Simulation summary

AlPO4 (space group I-4)
functional: r2SCAN+rVV10
formation energy: -2.8 eV per atom
expt.: AlPO4 (phase not stated): formation enthalpy = -1733 kJ/mol, or -2.994 eV/atom (298 K)

Ni2MoO6 (space group P-3)
functional: r2SCAN+U
formation energy: -1.4 eV per atom

Ag2CdGeTe4 (space group P-421m)
functional: r2SCAN+rVV10
formation energy: -0.2 eV per atom

ScSn3Bi5 (space group P3m1)
functional: r2SCAN+rVV10
formation energy: -0.2 eV per atom

SrSc3As3 (space group C2/m)
functional: DFT (r2SCAN)
formation energy: -1.4 eV per atom

GaMo3N5 (space group Cm)
functional: DFT (r2SCAN)
formation energy: -0.5 eV per atom

MgHfAl (space group Cmcm)
functional: DFT (r2SCAN)
formation energy: -0.3 eV per atom

LaIn3O6 (space group Cmcm)
functional: DFT (r2SCAN)
formation energy: -2.2 eV per atom

Na2W4O13 (space group P-1)
functional: DFT (r2SCAN)
formation energy: -2.3 eV per atom

Bi2IrTe5 (space group P21/m)
functional: r2SCAN+rVV10
formation energy: -0.2 eV per atom

Sc3RhO6 (space group R-3)
functional: r2SCAN+rVV10
formation energy: -3.2 eV per atom

SrCo2P2 (space group I4/mmm)
functional: DFT-PBEsol
formation energy: -0.9 eV per atom